r2SCAN meta-GGA run on monoclinic Sr6Sc2Al4O15 (space group C2) finished: spontaneous polarisation = 5.9 μC/cm², switching barrier upper bound = 13.8 meV/atom, polar well depth upper bound = 13.8 meV/atom, ideal switching field upper bound = 42.8 MV/cm, non-polar reference's energy above the crystal = 13.8 meV/atom
r²SCAN+U run on BaNiF4 (space group Cmc21) finished: spontaneous polarisation = 8.0 μC/cm², switching barrier upper bound = 8.3 meV/atom, polar well depth upper bound = 8.3 meV/atom, ideal switching field upper bound = 19.2 MV/cm, non-polar reference's energy above the crystal = 8.3 meV/atom; vs experiment: spontaneous polarisation 6.7 μC/cm²
r2SCAN meta-GGA run on CdZnS2 (space group Pna21) finished: spontaneous polarisation = 57.7 μC/cm², switching barrier upper bound = 141 meV/atom, polar well depth upper bound = 141 meV/atom, ideal switching field upper bound = 29.8 MV/cm, non-polar reference's energy above the crystal = 141 meV/atom
r2SCAN meta-GGA run on rhombohedral Li8TaNb7O24 (space group R3) finished: spontaneous polarisation = 80.6 μC/cm², switching barrier upper bound = 27.9 meV/atom, polar well depth upper bound = 27.9 meV/atom, ideal switching field upper bound = 10.7 MV/cm, non-polar reference's energy above the crystal = 27.9 meV/atom
r²SCAN+U+rVV10 run on triclinic MoF4 (space group P1) finished: spontaneous polarisation = 34.4 μC/cm²
r²SCAN+U run on monoclinic K6Fe2O5 (space group Cm) finished: spontaneous polarisation = 2.2 μC/cm², switching barrier upper bound = 2.4 meV/atom, polar well depth upper bound = 2.4 meV/atom, ideal switching field upper bound = 14.8 MV/cm, non-polar reference's energy above the crystal = 2.4 meV/atom
r2SCAN meta-GGA run on orthorhombic HgBeS2 (space group Pna21) finished: spontaneous polarisation = 66.3 μC/cm², switching barrier upper bound = 168 meV/atom, polar well depth upper bound = 168 meV/atom, ideal switching field upper bound = 30.3 MV/cm, non-polar reference's energy above the crystal = 168 meV/atom
r2SCAN meta-GGA run on orthorhombic MgGaON (space group Pca21) finished: spontaneous polarisation = 111 μC/cm², switching barrier upper bound = 111 meV/atom, polar well depth upper bound = 111 meV/atom, ideal switching field upper bound = 36.6 MV/cm, non-polar reference's energy above the crystal = 111 meV/atom
r²SCAN+U run on C-type VP3O9 finished: spontaneous polarisation = 0.0 μC/cm², switching barrier upper bound = 2.3 meV/atom
r2SCAN meta-GGA run on rhombohedral Li2ZrTeO6 (space group R3) finished: spontaneous polarisation = 32.1 μC/cm², switching barrier upper bound = 5.2 meV/atom, polar well depth upper bound = 2.5 meV/atom, ideal switching field upper bound = 8.5 MV/cm, non-polar reference's energy above the crystal = 2.5 meV/atom
r2SCAN meta-GGA run on rhombohedral Ca3La4O9 (space group R3) finished: spontaneous polarisation = 19.0 μC/cm², switching barrier upper bound = 8.1 meV/atom, polar well depth upper bound = 8.1 meV/atom, ideal switching field upper bound = 6.0 MV/cm, non-polar reference's energy above the crystal = 8.1 meV/atom
r2SCAN meta-GGA run on hexagonal BaAl2O4 (space group P6322) finished: spontaneous polarisation = 0.0 μC/cm²